| compound | space group | system | functional | remark | highest phonon wavenumber at q = 0 (without LO–TO splitting) [cm-1] |
|---|---|---|---|---|---|
| orthorhombic Bi₂O₂S | Pnnm | +1% uniaxial strain along [001] | BEEF-vdW | without LO-TO splitting | 508 |
| monoclinic Pb₅Se₄Te | C2/m | +0.75% uniaxial strain along [001] | SevenNet-0 (machine-learned potential) | without LO-TO splitting | 122 |
| rhombohedral InSb₃SeTe₅ | R3m | - | r2SCAN+D3(BJ) | without LO-TO splitting | 179 |
| orthorhombic Al₃PtRu₂ | Cmmm | at 1.5 GPa | r2SCAN | without LO-TO splitting | 357 |
| rhombohedral Sn₂PbSrO₆ | R3 | +0.8% uniaxial strain along [0001] | PBEsol | without LO-TO splitting | 584 |
| cubic Ni₃Si | Pm3̄m | +4.5% shear strain between [110] and [001] | r2SCAN | without LO-TO splitting | 350 |
| ReMo2Mn | F-43m | - | r2SCAN | not the ground state; doubtful; without LO-TO splitting | 218 |
| rhombohedral InSbO₃ | R3m | at 4.5 GPa | PBEsol | without LO-TO splitting | 697 |